tetragonal Ba-Mg-Ni-Ga compound BaMg2NiGa (P4/mmm)
functional: r²SCAN
field gradient Vzz (Ba): 0.50 ×10²¹ V/m²
field gradient's asymmetry (Ba): 0.00
quadrupole coupling size (Ba): 2.88 MHz
highest NQR line (Ba): 1.44 MHz
field gradient Vzz (Mg): -3.61 ×10²¹ V/m²
field gradient's asymmetry (Mg): 0.25

tetragonal Zr-Ti-Cu-Au compound ZrTiCuAu (P4mm)
functional: r²SCAN
field gradient Vzz (Au): -16.5 ×10²¹ V/m²
field gradient's asymmetry (Au): 0.00
quadrupole coupling size (Au): 218 MHz
highest NQR line (Au): 109 MHz

orthorhombic Ba-Rh-Pt compound BaRhPt (Imma)
functional: r²SCAN
field gradient Vzz (Pt): -29.1 ×10²¹ V/m²
field gradient's asymmetry (Pt): 0.10

hexagonal magnesium nickel iridium boride (Mg3Ni2Ir3B) (P-62m)
functional: r²SCAN
field gradient Vzz (Ir): 7.60 ×10²¹ V/m²
field gradient's asymmetry (Ir): 0.90
quadrupole coupling size (Ir): 150 MHz
highest NQR line (Ir): 84.6 MHz

orthorhombic dysprosium iridium germanide (DyIrGe2) (Immm)
functional: r²SCAN
field gradient Vzz (Ir): -15.3 ×10²¹ V/m²
field gradient's asymmetry (Ir): 0.75
quadrupole coupling size (Ir): 302 MHz
highest NQR line (Ir): 164 MHz

Sc2IrPt3Si4 (P-4m2)
functional: r²SCAN
field gradient Vzz (Ir): -8.58 ×10²¹ V/m²
field gradient's asymmetry (Ir): 0.00

monoclinic mercury zirconium fluoride (HgZrF5) (P2_1/c)
functional: r²SCAN
field gradient Vzz (Hg): -40.0 ×10²¹ V/m²
field gradient's asymmetry (Hg): 0.26
quadrupole coupling size (Hg): 375 MHz
highest NQR line (Hg): 189 MHz

monoclinic Sr-Ir-In compound Sr2Ir2In3 (C2/m)
functional: r²SCAN
field gradient Vzz (Ir): -21.0 ×10²¹ V/m²
field gradient's asymmetry (Ir): 0.88

tetragonal Y-Au-Zn compound Y5AuZn2 (I4/mcm)
functional: r²SCAN
field gradient Vzz (Au): -1.73 ×10²¹ V/m²
field gradient's asymmetry (Au): 0.00
quadrupole coupling size (Au): 22.9 MHz
highest NQR line (Au): 11.5 MHz

tetragonal barium strontium gold oxide (Ba4SrAu2O8) (I4/mmm)
functional: r²SCAN
field gradient Vzz (Au): 18.3 ×10²¹ V/m²
field gradient's asymmetry (Au): 0.00
quadrupole coupling size (Au): 242 MHz
highest NQR line (Au): 121 MHz

TlNiAu2O6 (C2/c)
functional: r²SCAN+U
field gradient Vzz (Au): 11.6 ×10²¹ V/m²
field gradient's asymmetry (Au): 0.20
quadrupole coupling size (Au): 153 MHz
highest NQR line (Au): 76.9 MHz

NiAu6Zn12 (R-3m)
functional: r²SCAN
field gradient Vzz (Au): -17.8 ×10²¹ V/m²
field gradient's asymmetry (Au): 0.80

tetragonal Ba-Sr-In compound Ba12Sr3In (P4/mmm)
functional: r²SCAN
field gradient Vzz (In): 7.57 ×10²¹ V/m²
field gradient's asymmetry (In): 0.00
quadrupole coupling size (In): 141 MHz
highest NQR line (In): 23.6 MHz

hexagonal Ca-Pt-Zn compound CaPt2Zn3 (P6/mmm)
functional: r²SCAN
field gradient Vzz (Pt): 2.59 ×10²¹ V/m²
field gradient's asymmetry (Pt): 0.00

cubic Ca-Au-Zn compound Ca12AuZn6 (Im-3)
functional: r²SCAN
field gradient Vzz (Ca): 1.47 ×10²¹ V/m²
field gradient's asymmetry (Ca): 0.52
quadrupole coupling size (Ca): 1.45 MHz
highest NQR line (Ca): 0.303 MHz
field gradient Vzz (Zn): 3.54 ×10²¹ V/m²
field gradient's asymmetry (Zn): 0.99

tetragonal La-Pt-Al compound LaPtAl6 (P4/mmm)
functional: r²SCAN
field gradient Vzz (Pt): 13.9 ×10²¹ V/m²
field gradient's asymmetry (Pt): 0.00